Computed values

With DFT-PBEsol, we obtain for Hf₀.₅Zr₀.₅O₂ (polar orthorhombic Pca2₁) doped with Y on 6.25% of the cation sublattice and charge-balanced by vacancies on 1.56% of O sites ((001) film at +1% biaxial strain, one quasi-random Hf15Zr15Y2O63 cell, single domain, axis 1 the long one and 3 along the polarization as counted from fluorite) (remark: not checked against measurements) an elastic constant C11 of 316 GPa, an elastic constant C22 of 361 GPa, an elastic constant C33 of 351 GPa, an elastic constant C23 of 117 GPa, an elastic constant C13 of 100 GPa and an elastic constant C12 of 118 GPa.
With DFT-PBEsol, we obtain for HfO₂ (polar orthorhombic Pca2₁) doped with Y on 6.25% of the cation sublattice and charge-balanced by vacancies on 1.56% of O sites ((001) film at +2% biaxial strain, one quasi-random Hf30Y2O63 cell, single domain, axis 1 the long one and 3 along the polarization as counted from fluorite) (remark: not checked against measurements) an elastic constant C11 of 253 GPa, an elastic constant C22 of 352 GPa, an elastic constant C33 of 341 GPa, an elastic constant C23 of 107 GPa, an elastic constant C13 of 76 GPa and an elastic constant C12 of 82 GPa.